Computed values

We ran rev-vdW-DF2 on HBr(ads) + O(ads) → OH(ads) + Br(ads) on Si-terminated tetragonal MoSi<sub>2</sub>(112) (remark: not checked against measurements) and found that its ΔE of reaction with adsorbates at infinite separation is -1.71 eV. When the gas-phase reaction YCl3(AsH3) → YCl3 + AsH3 is calculated with a collision-limit estimate on ωB97M(2)//PBE0-D3(BJ) (remark: not checked against measurements), the log10 k<sub>∞</sub> (s⁻¹), upper bound, 200 °C is 8.6, the log10 k<sub>∞</sub> (s⁻¹), upper bound, 300 °C is 10.1 and the log10 k<sub>∞</sub> (s⁻¹), upper bound, 400 °C is 11.1. We ran HSE06 on a hafnium interstitial in monoclinic HfO<sub>2</sub> (minimum-energy configuration at every charge state) (remark: the supercell may bias an open shell's anisotropy; not checked against measurements) and found that its change in defect formation energy at -1.5% volumetric strain under hydrostatic deformation, charge state +3, Fermi level at the VBM is 342 meV, its change in defect formation energy at +1.5% volumetric strain under hydrostatic deformation, charge state +3, Fermi level at the VBM is -396 meV, its E<sub>form</sub>(ε<sub>biax</sub> = -2%) − E<sub>form</sub>(ε<sub>biax</sub> = 0), (001) plane, q = +3, E<sub>F</sub> = E<sub>V</sub> is 301 meV, its E<sub>form</sub>(ε<sub>biax</sub> = +2%) − E<sub>form</sub>(ε<sub>biax</sub> = 0), (001) plane, q = +3, E<sub>F</sub> = E<sub>V</sub> is -491 meV, its formation energy relative to the unstrained crystal at -1% strain under [100] uniaxial stress, charge +3, Fermi energy at the valence band edge is 28 meV and its formation energy relative to the unstrained crystal at +1% strain under [100] uniaxial stress, charge +3, Fermi energy at the valence band edge is -40 meV. We ran DD-PBE0 on HSE06 geometries on arsenic substituting for oxygen in β-Ga<sub>2</sub>O<sub>3</sub> [#12] (charge +2, spin 1/2, on the O site with 3 Ga at a mean 1.91 Å, about C1 symmetry, nucleus: Ga with 3 O at 1.80 to 1.84 Å and 1 As at 2.31 Å, 2.31 Å from the atom with the most spin) (remark: this charge is never the stable one; the isotropic part lacks core polarization) and found that its A<sub>iso</sub>(⁶⁹Ga) is -52.2 MHz and its b(⁶⁹Ga) (axial hf term, A∥ = a + 2b) is 1.68 MHz. We ran r²SCAN with half a core hole on a hydroxyl's O at interstitial H (charge +1) in amorphous In-Ga-Zn-O (In:Ga:Zn = 1:3:2) (remark: such values missed their lab check; a learned potential made the glass) and found that its shift in the centre of gravity of the O K-edge absorption with respect to the same atom in the absence of the defect, mean across 16 sites is 1.31 eV, its O K-edge XANES centroid shift vs. the same atom without the defect (min of 16 sites) is 0.98 eV, its defect-induced shift of the O K-edge XAS centroid for the same atom (highest of 16 sites) is 1.73 eV and its 1σ scatter of the O K-edge XAS center-of-gravity shift over 16 sites is 0.22 eV. When an In atom (neighbours O at 2.08, 2.17, 2.24, 2.30 and 2.62 Å; H at 1.81 Å; nearest metal In at 3.21 Å; 1.81 Å from the defect) at an O vacancy holding one H (charge +1; as H on metal; the missing O was bonded to 4 In; nearest metals In at 2.0 Å, In at 2.5 Å, In at 2.6 Å, In at 3.0 Å and In at 3.7 Å) in glassy In<sub>2</sub>O<sub>3</sub> is calculated with LAK ΔSCF on r²SCAN geometries (remark: not checked against measurements; a learned potential made the glass; without the cell's charged background, about 0.2 eV higher per unit of positive charge), the core-electron binding energy shift ΔCEBE of In 3d from the In mean in the defect-free film is 0.42 eV. We ran r²SCAN on TaN [P-6m2] (WC-type structure, in uniaxial strain normal to (0001), lateral lattice held) and found that its stiffness of the softest long-wavelength acoustic mode at a tensile strain of 12% is 97.7 GPa. We ran r²SCAN on H interstitial in amorphous In-Ga-Zn-O (In:Ga:Zn = 2:1:2) (remark: a learned potential made the glass; not checked against measurements; the RPA puts such levels lower in energy) and found that its standard deviation over sites of the (+1/-1) transition level (only hydride configurations counted for charge -1) is 0.17 eV. We ran HSE06-D3(BJ)//r²SCAN+rVV10 on the reaction Ge-H* + HfCl4 → Ge-HfCl3* + HCl (ligand exchange on a hydrogen-ended surface) on H-covered Ge(100)-(2×1) at 1 ML (one H per dimer atom) (1.28 nm² slab cell) (remark: not checked against measurements) and found that its ΔE<sub>ads</sub> before reaction (negative if bound) is -0.79 eV, its reaction energy from separated reactants to separated products is 0.86 eV, its ΔE<sub>rxn</sub> from the separated reactants to the adsorbed products, prior to desorption is 0.44 eV and its energy required to desorb the gaseous product is 0.42 eV. We ran PBEsol on the band of the Si-H stretch of SiH2 bonded to two Si (the lower in wavenumber of 2 such; one mode per cell) at the reacting site before the step Cl* + H* → HCl(g) (with both atoms from the first of two neighbouring top atoms that aren't dimerised (SiH-Cl and SiH-H); each site atom also has an outer H) on otherwise H-covered Si(001)-2×1 (2.4 nm² cell) and found that its average bond length for the stretching mode is 1.508 Å. When an S atom (bonded to 3 Ir of the surface) of adsorbed atomic S on bare Ir(111) surface (coverage 0.98 × 10¹⁴ cm⁻²) is calculated with r²SCAN+rVV10, the S–Ir(surf) bond length is 2.29 Å and the z − z(top heavy atom of the adsorbate-free surface) is 1.7 Å. We ran r²SCAN on a Zn atom (bonded to 3 O at 1.84 to 1.99 Å) in low-density a-InGaZnO<sub>4</sub> model with ρ = 4.75 g·cm⁻³ (non-defective cell, melt-quench realization 6) (remark: such values missed their lab check; a learned potential made the glass) and found that its ⁶⁷Zn NQCC (C_Q) is 50.7 MHz and its asymmetry parameter of the nuclear quadrupole interaction is 0.60. We ran r²SCAN+rVV10 on MoF<sub>6</sub> adsorbed on 4H-SiC(0001) with monolayer H termination of the top Si atoms (coverage 1.02 × 10¹⁴ cm⁻², molecular state) (remark: the gap nearly closes, so it's sensitive to the cell and method) and found that its surface deformation energy is 0.00 eV, its adsorbate distortion energy is 0.00 eV, its adsorbate-surface interaction energy E<sub>int</sub> at the adsorbed geometry is -0.24 eV and its nonlocal correlation contribution to the adsorption energy (dispersion) is -0.19 eV. We ran PBEsol on r²SCAN geometries on vacancy-mediated migration of copper in Hf [#194] (substituting for Hf, as a complex with a vacant Hf site) (remark: not checked against measurements) and found that its migration barrier within the (001) plane is 0.75 eV, its upper-bound activation energy for migration in three dimensions is 0.91 eV, its highest transition-state energy among the impurity hops, referenced to the ground-state impurity–vacancy complex is 0.75 eV and its solute–vacancy binding enthalpy at 0 K (positive when the pair is bound) is 0.03 eV. We ran ωB97M-V/C-PCM//B3LYP-D4 with no outer waters on the reaction of [Cu(H<sub>2</sub>O)<sub>6</sub>]²⁺ with C<sub>2</sub>H<sub>4</sub>N<sub>4</sub> in water to give [Cu(C<sub>2</sub>H<sub>4</sub>N<sub>4</sub>)(H<sub>2</sub>O)<sub>5</sub>]²⁺ and H<sub>2</sub>O (ligand, in any protonation state: 3-amino-1,2,4-triazole) (remark: the same calculation in ωB97M-V/SMD missed its lab check) and found that its base-10 logarithm of the binding constant K at 25 °C is 7.0. When the gas-phase dissociation PMe2(iPr)⁺ → PMe2 + iPr⁺ is calculated with ωB97M-V//ωB97X-D3(BJ) (remark: not checked against measurements), the dissociation energy at 0 K is 2.53 eV. We ran transition-state theory on r²SCAN+rVV10 on the reaction [C4H10O3P]H* + Hf(OtBu)4 → [C4H10O3P]Hf(OtBu)3* + tBuOH (Hf(OtBu)4 = tetrakis(tert-butoxo)hafnium) at a full inhibitor layer of butylphosphonic acid (bound by BuPO3H2 → PC4H10O3* + ½ H2; 5.4 per nm²) on pristine W(110) (surface cell area 1.48 nm², p = 10 Pa) (remark: not checked against measurements; a lower path may exist; from a constrained structure, not a true saddle; the final products' energy is unknown; with estimated vibrations) and found that its common logarithm of the net per-site reaction rate in s⁻¹ at 150 °C, competition from other reactions ignored is -67.4, its common logarithm of the net per-site reaction rate in s⁻¹ at 250 °C, competition from other reactions ignored is -55.9 and its common logarithm of the net per-site reaction rate in s⁻¹ at 350 °C, competition from other reactions ignored is -48.1. We ran r²SCAN on H<sub>i</sub> diffusion in IrO<sub>2</sub> [#136] (rate-limiting transition state for 3D diffusion, H adjacent to 1 O) (remark: rough, from a coarse k-mesh) and found that its relaxation volume is 4.4 Å3. When HfO<sub>2</sub>:Al,Ta (6.25 and 6.25 cat%, respectively) in the monoclinic P21/c phase (in-plane lattice fixed to the polar phase's (001) plane at -2% biaxial strain, most stable orientation of this phase, one Hf<sub>28</sub>Al<sub>2</sub>Ta<sub>2</sub>O<sub>64</sub> special quasirandom structure) is calculated with r²SCAN+rVV10, the average Z*<sub>Born</sub>(Al) is 3.48 e, the average Z*<sub>Born</sub>(Hf) is 5.13 e, the average Z*<sub>Born</sub>(Ta) is 6.21 e and the average Z*<sub>Born</sub>(O) is -2.55 e. When NH<sub>2</sub>OH binding to [In(NH<sub>2</sub>OH)(H<sub>2</sub>O)<sub>5</sub>]³⁺ in water (giving [In(NH<sub>2</sub>OH)<sub>2</sub>(H<sub>2</sub>O)<sub>4</sub>]³⁺ + H<sub>2</sub>O) (ligand, in any protonation state: hydroxylamine) is calculated with PBE0-D3(BJ)/SMD//B3LYP-D4 with 12 explicit outer waters (remark: the same calculation in ωB97M-V/SMD missed its lab check; the method's mean absolute error on like measurements is 2.2 log units), the base-10 logarithm of the binding constant K at 25 °C is 1.9. When an extra Ba atom in organosilicate glass (SiCOH) with CH<sub>2</sub> as a quarter of its bridges (charge state +1, averaged over the lowest-energy site in each cell) is calculated with r²SCAN (remark: the glass is a bond-switching model), the net Bader charge of Ba is 1.15 e and the total spin magnetic moment is 1 Bohr magnetons. When polar orthorhombic (Pca2_1) Hf<sub>0.5</sub>Zr<sub>0.5</sub>O<sub>2</sub>, La on 12.5% of cation sites, Ti on 6.25% of cation sites, compensating O vacancies on 3.12% of O sites (zero stress, one Hf<sub>13</sub>Zr<sub>13</sub>La<sub>4</sub>Ti<sub>2</sub>O<sub>62</sub> special quasirandom structure (SQS)) is calculated with r²SCAN (remark: not checked against measurements), the calculated band gap (counting any defect levels) is 3.14 eV. When Al at the Ru(0001)/bcc Ta(110) coincidence interface (ground-state site, 1 solute atom / 0.76 nm², 6:5 surface-cell match, in-plane rotation 19.5°, strain in Ta 0.2% and -1.8%) is calculated with r²SCAN (remark: an idealized interface, with no sites tried inside the Ta), the nearest Ru neighbour distance from the Al solute is 2.61 Å, the Bader partial charge of the Al impurity atom is 2.04 e and the Voronoi volume of the Al solute is 13.8 Å3. When the fcc Cu(111) / Ca-terminated CrB-type CaSi(010) junction (bottom-to-top order, commensurate at 6:2 surface unit cells, ≤1.9% strain, close-packed directions aligned) is calculated with r²SCAN (remark: an idealized interface; a lower structure may exist), the net charge per unit area of the bottom Cu from Bader analysis is -3.6 e/nm² and the net Bader charge per area σ<sub>Bader</sub> of the upper CaSi is 3.6 e/nm².